First-principles data

At the r2SCAN+rVV10 level, 65.8In₂O₃-29.1SnO₂-5.1Ga₂O₃ glass (mol%) (remark: a learned potential made the glass; this method failed its lab check; its conductivities tend to be low) shows an Allen–Feldman (AF) thermal conductivity at T = 300 K of 0.799 W/mK and a thermal diffusivity α at 300 K of 0.321 mm²/s.
At the r2SCAN+rVV10 level, amorphous Sb19S81 (remark: a learned potential made the glass; this method failed its lab check; its conductivities tend to be low) shows an Allen–Feldman (AF) thermal conductivity at T = 300 K of 0.159 W/mK and a thermal diffusivity α at 300 K of 0.116 mm²/s.